First-principles data

formula, symmetry, system, expt., theory, remark, γ_surf [J m-2]
rhombohedral Ag₃Pt₂ (101̄1), "R3̄m, No. 166", 4.8 Å thick film, -, PET-MAD-S 1.6 (machine-learned potential), -, 1.44
hexagonal magnesium silicide (Mg₂Si), "P6̄2m, No. 189", "(101̄0)-oriented surface, 12.2 Å thick film", -, r2SCAN+rVV10, doubtful: it includes the strain energy of another functional's geometry, 1.04
Pt, I4/mmm, "(110) surface, 7.1 Å film", Pt (Fm-3m): mean surface energy = 2.28 J/m² (at the melting point), WC, doubtful: it includes the strain energy of another functional's geometry, 1.77
orthorhombic BiIn₂Sr (100), "Pmmn, No. 59", 7.3 Å thick film, -, PET-OMAD-S (machine-learned potential), -, 0.39